wurtzite-derived N3PZn2 by r²SCAN+rVV10 => density 5.44 g/cm³, energy above competing phases -207 meV/atom, cohesive energy 4.15 eV/atom
Cd0.0625Zn0.9375O/Mg0.125Zn0.875O heterojunction on a (0001) Mg0.25Zn0.75O substrate by HSE06 with spin–orbit coupling => electron barrier from the first layer into the second 0.318 eV, computed first layer's gap 2.29 eV, computed second layer's gap 2.74 eV
Fm-3m Ni(111) on Fm-3m PbS(111) by r²SCAN+rVV10 (remark: this method failed a lab check: work of separation) => work of separation 0.783 J/m²
Pt(001) on top of X1 oxyorthosilicate-type La2SiO5(100) by r²SCAN+rVV10 => spacing 2.20 Å
cubic YP(100) contact to tetragonal Rb2HgO2(001), fit 2 by r²SCAN+rVV10 with HSE06 band edges (remark: this method failed a lab check: a barrier's change between two metals on one substrate) => electron barrier 2.59 eV, hole barrier 0.806 eV
rhombohedral NaInS2(10-14)/orthorhombic FeP2(101) by r²SCAN+rVV10 => work of separation 1.10 J/m², shortest distance across 2.15 Å, interface dipole -1.09 eV
trigonal Pr2O2S(0001)/cubic LiCl(100), fit 2 by r²SCAN+rVV10 => work of separation 0.837 J/m², shortest distance across 1.86 Å, interface dipole -0.965 eV
rhombohedral Ag3AsSe3(11-20)/tetragonal Ba2HfS4(110) by r²SCAN+rVV10 => work of separation 0.800 J/m², shortest distance across 2.44 Å, interface dipole -0.0292 eV
fcc Al(111)/cubic Li2Se(111) by r²SCAN+rVV10 => shortest distance across 2.65 Å, interface dipole 1.07 eV
film of rhombohedral Bi2Te2Se(0001) on trigonal BaMg2Bi2(0001) by r²SCAN+rVV10 with HSE06 band edges => valence offset (film less substrate) -1.63 eV, conduction offset (film less substrate) -1.90 eV
Cmc21 Zn2PN3(100) on P21/c TaON(100) by r²SCAN+rVV10 => work of separation 1.48 J/m², shortest distance across 1.90 Å, interface dipole -1.95 eV
rhombohedral Y2C(0001)/cubic PbSe(111), fit 4 by r²SCAN+rVV10 (remark: this method failed a lab check: work of separation) => work of separation 2.54 J/m²